Simulation summary

Q: What does r²SCAN give for tetragonal BaPd$_{4}$Ag$_{8}$ (space group I4/mmm)?
A: The atomic volume is 18.7 Å3/atom.

Task: estimate the r2SCAN+U result for Tl2NpO4 (space group I4/mmm).
Answer: E$_{form}$ -2.08 eV per atom